Computed values

Crystal	Case	Theory	Remark	Distance between La and the closest atom [Å]
an extra La atom in hydrogenated amorphous silicon carbonitride (SiCN:H) with 21% H	charge +1, mean over cells' lowest sites	r2SCAN	this method missed its lab check; the glass is a bond-switching model; the guest binds to a flaw of the glass in some cells	2.33